{"compound": "MgTaNbO6", "space_group": "P-421m", "system": "-0.8% uniaxial strain along [001]", "method": "r2SCAN", "lattice constant a [Å]": 4.738, "lattice constant c [Å]": 9.114, "density [g/cm³]": 6.399, "mean distance to the nearest neighbour [Å]": 1.986, "shortest distance from Ta to its first shell of neighbours [Å]": 1.973, "longest distance from Ta to its first shell of neighbours [Å]": 1.994}
{"compound": "Cd6S5Se", "space_group": "P3m1", "method": "PBEsol", "lattice constant a [Å]": 4.158, "lattice constant c [Å]": 20.32, "density [g/cm³]": 4.986, "mean distance to the nearest neighbour [Å]": 2.536}